{"compound": "α-GeSe", "space_group": "Pnma", "system": "interstitial Mg", "method": "HSE06", "remark": "this charge state isn't settled", "minimum Mg–Se interatomic distance in charge state +2 [Å]": 2.53}
{"compound": "CHCHCHCHCO* dissociation to CCHCHCHCO* + H* at the (0001) surface of cobalt", "method": "rev-vdW-DF2", "remark": "this method missed its lab check", "Ea from the adsorbed reactant [eV]": 0.39}
{"compound": "pristine Rh(111)", "system": "Cl atom (bonded to Si) of intact adsorbed SiCl2, coverage 1.01 per nm²", "method": "r²SCAN on r²SCAN+rVV10 geometries", "remark": "at best metastable, as a reacted form is lower", "ground-state q_Bader(Cl) [e]": -0.73, "Bader charge on Cl in the core-hole state, including the charge of the hole [e]": -0.06, "Bader electron gain ΔN of the adsorbate in response to core ionization (overestimates the transferred charge)": 0.81}
{"compound": "CuAl₂", "space_group": "I4/mcm", "system": "titanium incorporated on the aluminum sublattice (Ti_Al)", "method": "PBEsol on r²SCAN geometries", "remark": "not checked against measurements", "Ti impurity formation energy, referenced to bulk Ti and bulk Al [eV]": -0.19}
{"compound": "O₂ on MnP-type RhSi(011), Si-terminated, in the b < a < c axis setting", "method": "detailed balance with unit sticking on r²SCAN+rVV10//rev-vdW-DF2", "remark": "the same calculation in rev-vdW-DF2 missed its lab check on binding energies", "log10 k_des(200 °C) in s⁻¹": -5.2, "log10 k_des(300 °C) in s⁻¹": -1.5, "log10 k_des(400 °C) in s⁻¹": 1.1}
{"compound": "originally bare rutile-type TiO₂(110) slab with 0.9 O nm⁻² removed and 2 F added in place of each", "system": "1.15 nm² cell", "method": "r²SCAN+rVV10", "remark": "a rebuilt layer, which a real surface needn't reach; from a provisional projection; sensitive to the slab's thickness", "⟨ICOHP⟩ of intact Ti–O back bonds, before modification, surface Ti sites taking up 1 added F [eV]": -3.94, "mean ICOHP of the intact Ti–O back bonds after modification, for surface Ti bonded to 1 added F [eV]": -4.28}
{"compound": "β-Ga₂O₃ (C2/m) with substitutional W_Ga at a concentration of 1.6×10²¹ cm⁻³ (4.17% of Ga sites)", "system": "periodic array of neutral dopants, site beside 6 O, at the undoped r2SCAN lattice, site symmetry m, no spin-orbit coupling", "method": "LAK on r²SCAN geometries", "remark": "the same calculation in HSE06 missed its lab check; dopant states pin the Fermi level, so the carrier count is an estimate", "εF − εv [eV]": 3.621, "shift of the absorption edge to higher energy [eV]": 0.374}
{"compound": "a-InGaZnO₄ (cooling rate 3 K/ps)", "system": "O atom (bonded to 4 In and 1 Zn; 2.74 Å from the defect) at an O vacancy holding one H (charge -1; as H on metal; the missing O was bonded to 2 In and 1 Ga; nearest metals Ga at 1.5 Å, In at 1.8 Å, In at 2.3 Å, Zn at 3.1 Å and Zn at 3.2 Å)", "method": "LAK on r²SCAN geometries", "remark": "such values missed their lab check; a learned potential made the glass; it may ionize in a larger cell; metals trap two of the electrons, and in HSE06 such forms are almost never as stable as charge +1", "¹⁷O NMR quadrupolar coupling parameter C_Q [MHz]": 2.51}
{"compound": "diamond cubic Si", "space_group": "Fd3̄m", "system": "tin-silicon pair (Sn_Si–Siᵢ), net spin 0 μB at charge +2 and 1 μB at charge +1", "method": "HSE06 + one-dimensional multiphonon theory", "remark": "one charge is never the lowest (negative U); such values missed their lab check badly, and real capture can be far faster", "hole capture cross-section σp at room temperature via direct multiphonon emission, defect charge q = +1 before capture [cm²]": 3.5e-19, "hole capture cross-section σp at 150 K via direct multiphonon emission, defect charge q = +1 before capture [cm²]": 9.6e-21, "hole capture cross-section σp at 450 K via direct multiphonon emission, defect charge q = +1 before capture [cm²]": 2e-18, "hole trapping coefficient at room temperature via direct multiphonon emission, trap charge state +1 prior to capture [cm³/s]": 5.5e-12, "local Arrhenius activation energy of the cross-section for capturing a hole at charge +1, near 300 K [eV]": 0.12}
{"compound": "wurtzite GaN", "space_group": "P63mc", "system": "Pt on Ga's site, in its lowest form at each charge", "method": "r²SCAN", "remark": "not checked against measurements", "(+/0) defect level above the top of the valence band [eV]": 0.64, "pressure coefficient of ε(+1/0) − EV [meV/GPa]": 2, "pressure coefficient of the depth of the (+1/0) charge transition level below the conduction band edge [meV/GPa]": 33}
{"compound": "Zr", "space_group": "P6₃/mmc", "system": "one nitrogen atom captured by a single vacancy, vacancies in equilibrium, under 1 bar each of NH3 and H2, if no compound forms", "method": "RPBE on rescaled r²SCAN geometries", "remark": "not checked against measurements; a site further from the vacancy may bind it more; beyond the dilute limit, so only a formal value", "base-10 logarithm of the solid solubility of nitrogen at 100 °C in atoms per matrix atom": 6.9, "base-10 logarithm of the solid solubility of nitrogen at 400 °C in atoms per matrix atom": 4.8, "base-10 logarithm of the solid solubility of nitrogen at 800 °C in atoms per matrix atom": 4.0}
{"compound": "BCl3 adsorbed on bare bixbyite In2O3(111)", "system": "coverage 0.56 per nm², intact", "method": "rev-vdW-DF2//r²SCAN+rVV10", "remark": "not checked against measurements; at best metastable, as a reacted form is lower in r2SCAN+rVV10", "adsorbate binding energy Eb (more negative = stronger binding) [eV]": -2.16}
{"compound": "M-phase (P21/c) Hf₀.₅Zr₀.₅O₂ (1̄11) film with 6 layers of metal ions and vacuum on both sides", "system": "Hf and Zr in alternate planes, bare, doped with 2 Y for Hf and 1 O vacancy per 44 Å² cell, dopants in the second cation layer", "method": "r²SCAN+rVV10", "remark": "not checked against measurements; includes a move of the O vacancy to the surface", "energy to dissolve bixbyite Y₂O₃ in the host and precipitate monoclinic HfO₂ [eV per Y]": 0.216, "change in E_vac(dopant side) − E_vac(far side) due to doping [eV]": -0.77}
{"compound": "cubic BAs", "space_group": "F-43m", "system": "Fe on B's site, neutral, 1 unpaired electron", "method": "PBEsol (partly with r²SCAN force constants) + T-matrix and Boltzmann transport", "remark": "the same calculation in r2SCAN missed its lab check; leaves out scattering by the defect's spin or reorientation; rough, as its spin state depends on the k-points", "critical defect density nc for a 10% loss of lattice thermal conductivity (LTC) at room temperature [per cm³]": 4.2e+17, "critical defect density nc for a 50% loss of lattice thermal conductivity (LTC) at room temperature [per cm³]": 4.5e+18}
{"compound": "GB diffusion of Ag in the Σ5 (310)[001] symmetric tilt GB of fcc Cu", "method": "r²SCAN", "remark": "this method missed its lab check; may depend on the cell's width", "Em(Ag_i) along [001], interstitial or interstitialcy [eV]": 1.30, "Em(Ag_i) along [13̄0], interstitial or interstitialcy [eV]": 1.37}
{"compound": "reaction WH* + H* → W* + H₂* on W(110)", "method": "optB88-vdW//rev-vdW-DF2", "remark": "this method puts whole depositions too far uphill", "ΔE_rxn (species adsorbed separately) [eV]": 0.76}
{"compound": "bare Ru(0001) surface", "system": "inhibitor layer of 3-hexyne (bound by hexyne → C6H9* + ½ H2), 1.57 nm² cell, 0.6 molecules per nm²", "method": "r²SCAN+rVV10", "van der Waals surface coverage": 0.22, "diameter of the largest pinhole in the layer [Å]": 8.6, "average elevation of the molecules' outermost atoms above the surface [Å]": 4.5}
{"compound": "MoO(OH)Cl₂ adsorbate on Mo₅Si₃(110), Si-terminated", "method": "rev-vdW-DF2", "remark": "a bond is so stretched that an adsorbate may be little more than its pieces; some starts fell apart, so it may be short-lived", "d(Mo_ads–Si_surf), shortest [Å]": 2.45, "shortest molybdenum-molybdenum bond from adsorbate to surface [Å]": 2.87, "d(Cl_ads–Mo_surf), shortest [Å]": 2.49, "d(O_ads–Si_surf), shortest [Å]": 1.75, "d(O_ads–Mo_surf), shortest [Å]": 1.99, "d_Mo–Cl of the adsorbed species [Å]": 2.33}
{"compound": "amorphous oxide with a metal composition of In:Ga:Zn = 3:1:2", "system": "O atom (bonded to 3 In and 1 Ga; 3.74 Å from the defect) at interstitial H (charge -1; as a hydroxyl; nearest metals In at 2.3 Å, In at 2.4 Å, In at 2.4 Å, In at 2.8 Å and In at 2.9 Å)", "method": "LAK on r²SCAN geometries", "remark": "such values missed their lab check; a learned potential made the glass; it may ionize in a larger cell; metals trap two of the electrons, and in HSE06 such forms are almost never as stable as charge +1", "¹⁷O NMR quadrupolar coupling parameter C_Q [MHz]": -2.83}
{"compound": "initially bare Au(100), after adsorbing 17.8 Br per nm²", "system": "reaction HBr(g) → Br(surface) + 1/2 H2(g), 1.34 nm² cell", "method": "r²SCAN+rVV10", "remark": "this method missed its lab check; a rebuilt layer, which a real surface needn't reach", "avg. reaction energy, zero to current coverage [eV]": -0.21}
{"compound": "a-Al₂O₃ (7.2 OH/nm²)", "system": "reaction [C5H7O2]* + Hf(NMe2)4 → NMe2* + [C5H7O2]Hf(NMe2)3* (Hf(NMe2)4 = tetrakis(dimethylamido)hafnium) at a full inhibitor layer of acetylacetone (enol) (bound by Hacac + OH* → C5H7O2* + H2O; 3.6 per nm²), less one molecule per cell,, 1.11 nm² cell", "method": "r²SCAN+rVV10", "remark": "an unconfirmed saddle; one patch of a glass that a learned potential made; the slab has a lower form", "Bader charge on the reacting Al atom in the transition state [e]": 2.59, "Bader charge on the reacting O atom in the transition state [e]": -1.34, "Bader charge on the reacting Hf atom in the transition state [e]": 2.42, "Bader charge on the reacting N atom in the transition state [e]": -1.26}
{"compound": "Ge", "space_group": "Fd3̄m", "system": "N_Ge at the (111) extrinsic stacking fault, charge 0, with its carrier, as in a heavily doped crystal", "method": "r²SCAN (VASP)", "remark": "not checked against measurements", "segregation energy at the site closest to the fault plane (negative = bound) [eV]": -0.033, "E_seg at the most stable site near the fault, negative for binding [eV]": -0.050}
{"compound": "Rh on Ti's site in amorphous Ru50Ti50", "system": "mean over sites", "method": "PBEsol on r²SCAN geometries", "remark": "not checked against measurements; a learned potential made the glass; only 1 site gave a value; sites were chosen for an easy hop of the host's atom", "Eb(solute–V_Ti), neighbouring pair, positive for attraction [eV]": 0.02, "vacancy-mediated migration barrier into an adjacent Ti vacancy [eV]": 1.09}
{"compound": "gaseous WH2F4", "system": "name: tetrafluorodihydridotungsten", "method": "ωB97X-D3(BJ)", "stockholder (Hirshfeld) charge on W [e]": 0.83, "q_Hirshfeld per H atom [e]": -0.03, "q_Hirshfeld per F atom [e]": -0.19}
{"compound": "BaTaSe₃", "space_group": "P6₃/mmc", "system": "r2SCAN structure", "method": "r²SCAN", "remark": "without dispersion, so weakly bound layers or chains may lie too far apart", "ρ₀λ product along a (constant mean free path approximation) [×10⁻¹⁶ Ω m²]": 82.0, "c-axis ρ₀λ figure of merit in the constant-mean-free-path approximation [×10⁻¹⁶ Ω m²]": 27.8, "ρλ (constant λ, from direction-averaged σ) [×10⁻¹⁶ Ω m²]": 49.7}
{"compound": "amorphous oxide with a metal composition of In:Ga:Zn = 2:1:2", "system": "Zn atom (bonded to 4 O; 2.45 Å from the defect) at interstitial H (charge +1; as a hydroxyl; nearest metals Zn at 2.4 Å, Zn at 2.5 Å, In at 2.8 Å, Ga at 3.0 Å and In at 3.1 Å)", "method": "r²SCAN", "remark": "not checked against measurements; a learned potential made the glass; without the cell's charged background, about 0.2 eV higher per unit of positive charge; with the core hole its sign may differ", "Zn 1s XPS binding energy shift (initial-state approximation) referenced to the mean of all Zn sites in the defect-free film [eV]": -0.05, "Zn 1s binding energy shift in the initial-state approximation, relative to the same atom without the defect [eV]": 0.50}
{"compound": "SiO₂(0001) (α-quartz, 9.7 geminal SiOH/nm²)", "system": "etch step (*O)2Si(OH)2 + H3PO4(g) → (*O)Si(OH)2(OPO(OH)2) + *OH (H3PO4 breaking the Si-O back bond), 1.44 nm² cell", "method": "HSE06-D3(BJ)//r²SCAN+rVV10", "remark": "not checked against measurements", "reactant adsorption energy (negative if bound) [eV]": -1.03, "product energy minus the sum of the isolated reactant energies [eV]": 0.07, "product energy relative to the separated reactants at the best site found [eV]": -0.46}
{"compound": "near-interface V_N in a pseudomorphic Al₀.₂₅Ga₀.₇₅N/GaN(0001) heterostructure", "system": "1.0 Å into the Al0.25Ga0.75N from interface 1, the Ga face, (0001), of GaN against Al0.25Ga0.75N, at a site bonded to 4 Ga", "method": "HSE06", "remark": "one site in one model", "total spin moment in charge state -1 [μ_B]": 0.00, "minimum gallium–gallium separation across the vacancy in the -1 charge state [Å]": 2.66}
{"compound": "Cu interstitial in a-ZrB₂", "system": "relaxed from the largest voids, mean over sites", "method": "r²SCAN", "remark": "a learned potential made the glass", "Bader partial charge of copper at rest, not at the saddle point [e]": -0.41, "Bader volume of Cu at its equilibrium site [Å³]": 13.0, "local magnetic moment of Cu in the relaxed position [μ_B]": 0.0, "shortest interatomic distance from Cu after relaxation [Å]": 2.03}
{"compound": "a 5-atom Sn cluster on bare MgO(100)", "system": "lowest form found, unreacted with the surface", "method": "PBEsol", "remark": "the same calculation in r2SCAN+rVV10 missed its lab check; the program warned about an electronic state", "binding energy per atom relative to free atoms (positive = bound) [eV]": 2.92}
{"compound": "gaseous MoCl4(NCMe)", "system": "name: (acetonitrile)tetrachloromolybdenum", "method": "ωB97M-V without VV10//ωB97X-D3(BJ)", "μ_tot [D]": 9.40}
{"compound": "gaseous SiH3(StBu)", "system": "name: (tert-butanethiolato)silane", "method": "B2GP-PLYP-D3(BJ)//ωB97X-D3(BJ)", "remark": "not checked against measurements; the ion is at best metastable", "EA (adiabatic) [eV]": -0.66, "vertical detachment energy of the anion [eV]": 1.02}